First-principles data

Task: estimate the harmonic transition-state theory on RPBE//rev-vdW-DF2 result for the surface reaction *HCl → *Cl + *H on the Mo(110) surface already carrying 5.3 chlorine atoms per nm² (supercell area of 1.12 nm²) (remark: the layer rearranges into a higher form than its reference, and a lower one may exist; the saddle is mainly another motion than the bond's breaking).
Answer: log₁₀(k_−1/s⁻¹), reverse step, per site with θ = 1 for each reacting adsorbate, T = 300 °C -2.1

Q: What does harmonic transition-state theory on RPBE//rev-vdW-DF2 give for the reaction Rh(acac)3* → Rh(CH3C(O)CHC(CH2)O)(acac)2* + H* on Rh(111) precovered with 23.5 B per nm² (1.57 nm² cell, acac: acetylacetonate) (remark: the surface itself rearranges; the layer rearranges into a higher form than its reference, and a lower one may exist; the layer has a lower arrangement that the search missed; the search may have missed a lower arrangement of the layer)?
A: The log₁₀(k_−1/s⁻¹), reverse step, per site with θ = 1 for each reacting adsorbate, T = 300 °C is -8.9.